Simulation summary

We ran DFT-r2SCAN on Ag2CuIn4 in C2/m and found that its theoretical band gap is 0.0 eV.
We ran MS0 on MgInH5 in Immm, #71 and found that its volume is 12 Å³ per atom.